* Hf2TiVO8 in Pmm2, no. 25: SCAN net magnetic moment μ 0.08 μ_B/atom